| crystal | symmetry | case | theory | remark | result |
|---|---|---|---|---|---|
| zinc-blende InP | - | silver dopant on an indium site, net spin moment: 2 μB for charge 0, 1 μB for charge -1 | DD-r2SCAN | from an extrapolated curve; such barriers missed their lab check, and real ones can be far lower | classical electron trapping barrier from configuration-coordinate potential energy curves, defect charge 0 before capture 1.85 eV; ΔE$_{b}$ for hole capture, q = -1 (classical, from potential energy curves along the configuration coordinate) 0.27 eV |
| O vacancy decorated with 2 H atoms in the interfacial region of HfO$_{2}$ on Si(001) | - | 1.1 Å into amorphous HfO$_{2}$ from interface 1, the upper Si(001) face against HfO$_{2}$ | HSE06 hybrid DFT | one site in one model; not checked against measurements | energy of the passivation reaction with respect to free H$_{2}$ molecules, for a Fermi level at the center of the Si bandgap (negative values exothermic) -0.90 eV |
| gaseous Rh(C5Me5)(CO) | - | name: carbonyl(pentamethylcyclopentadienyl)rhodium | G0W0@ωB97X-D3(BJ)//ωB97X-D3(BJ) | not checked against measurements; a ground state's spin is unsure | ionization energy of occupied level 1, counted from the highest, degenerate levels grouped 6.2 eV; ionization energy of occupied level 2, counted from the highest, degenerate levels grouped 7.4 eV; ionization energy of occupied level 3, counted from the highest, degenerate levels grouped 8.0 eV; ionization energy of occupied level 4, counted from the highest, degenerate levels grouped 8.8 eV; ionization energy of occupied level 5, counted from the highest, degenerate levels grouped 9.1 eV; ionization energy of occupied level 6, counted from the highest, degenerate levels grouped 9.3 eV |
| gaseous Ge(OH)(Me-amd) | - | name: (N,N'-dimethylacetamidinato)(hydroxo)germanium | G0W0@ωB97X-D3(BJ)//ωB97X-D3(BJ) | - | ionization energy of occupied level 13, counted from the highest, degenerate levels grouped 16.1 eV; ionization energy of occupied level 14, counted from the highest, degenerate levels grouped 16.1 eV; ionization energy of occupied level 15, counted from the highest, degenerate levels grouped 16.6 eV; ionization energy of occupied level 16, counted from the highest, degenerate levels grouped 17.0 eV; ionization energy of occupied level 17, counted from the highest, degenerate levels grouped 18.1 eV |
| monoclinic ZrO$_{2}$ | P2$_{1}$/c | nitrogen interstitial defect, net spin moment: 0 μB for charge +3, 1 μB for charge +2 | HISS | such barriers missed their lab check, and real ones can be far lower | classical electron trapping barrier from configuration-coordinate potential energy curves, defect charge +3 before capture 1.79 eV; Marcus electron-capture barrier, q = +3 1.67 eV |
| zircon (ZrSiO$_{4}$) | - | hydrogen interstitial defect adjacent to an aluminum dopant on a silicon site, charge +1, spin 1/2, about C1 symmetry, nucleus: O with 1 Si at 1.64 Å and 2 Zr at 2.19 to 2.32 Å, 2.79 Å from the atom with the most spin | HSE06 hybrid DFT | - | p-projected spin magnetization within the atom's PAW sphere 0.020 electrons |
| SiO$_{2}$ | P4$_{1}$2$_{1}$2 | tetragonal α-cristobalite, [100] shear on (010) planes, relaxed in all other stresses | r2SCAN meta-GGA | - | stiffness of the softest long-wavelength acoustic mode at a shear strain of 35% 16.1 GPa; stiffness of the softest long-wavelength acoustic mode at a shear strain of 49% 14.9 GPa; stiffness of the softest long-wavelength acoustic mode at a shear strain of 52.5% 7.7 GPa |
| bare, unpassivated (100) TiN | - | Al atom (in CH3Al; bonded to C, and to N of the surface) of the adsorbed product of the step AlMe2* → AlMe* + Me* (earlier: AlMe3 monomer dissociates at its bond to Me), adsorbed at a surface density of 0.86 × 10¹⁴ per cm² | r2SCAN ΔSCF on r2SCAN+rVV10 geometries | its lab check passed, but had no case like this; the program warned about the relaxation's electronic state; its calibration, in a metal, may not carry over; the product may have lower forms | E$_{B}$(Al 2p3/2) (E$_{F}$ = 0, calibrated to one experimental line) 72.29 eV |
| hydroxylated monoclinic HfO$_{2}$ ($\bar{1}$11) facet with 2.3 terminal OH and 2.3 μ-OH groups per nm² | - | surface O atom (bonded to 2 H and Hf; 0.2 Å above the adsorbate-free surface's top heavy atom) beside intact adsorbed Co(CO)3(NO), adsorbed at a surface density of 0.76 × 10¹⁴ per cm² | r2SCAN+rVV10 | a bond of the surface opens | shortest O–H bond length 0.96 Å; longest O–H bond 0.97 Å; interatomic distance between bonded O and Hf atoms 2.28 Å |
| bare α-Al2O3(0001) | - | F atom (bonded to Ta; one of 2 alike) of intact adsorbed TaF5, coverage 0.73 per nm² | PBEsol ΔSCF on r2SCAN+rVV10 geometries | its lab check passed, but had no case like this | F 1s binding energy (referenced to the vacuum level of the adsorbate-free surface, calibrated to one measured line) 689.88 eV |
| gas-phase reaction between WO$_{2}$Cl$_{2}$ and HCOOH yielding the addition product WO(HCOO)(OH)Cl$_{2}$ | - | - | transition-state theory with Eckart tunneling on ωB97M-V//ωB97X-D3(BJ) | not checked against measurements; part of the path wasn't followed, so the barrier may be higher; overstated, as the saddle lies below the reactants; may be far slower at low pressure | log10 k$_{HPL}$ at 100 °C (k in cm³/molecule/s) -11.4; log10 k$_{HPL}$ at 200 °C (k in cm³/molecule/s) -12.2; log10 k$_{HPL}$ at 300 °C (k in cm³/molecule/s) -12.7; log10 k$_{HPL}$ at 400 °C (k in cm³/molecule/s) -13.1 |
| amorphous InGaZnO$_{4}$ surface model (OH coverage = 6.9 nm⁻²) | - | band of the bend of OH bonded to Ga and In (the 2nd highest in wavenumber of 3 such; one mode per cell) at the reacting site after the step O-H* + O-SiH2(NEt2)* → (O)2SiH2* + HNEt2 (earlier: SiH2(NEt2)2 binds at O-H and loses NEt2 as HNEt2), 1.2 nm² per periodic cell | r2SCAN+rVV10 | such values missed their lab check in r2SCAN+rVV10; one small patch, and a learned potential made the glass; the product may have lower forms | ω$_{harm}$ 951 1/cm; harmonic band position after H → D exchange 716 1/cm |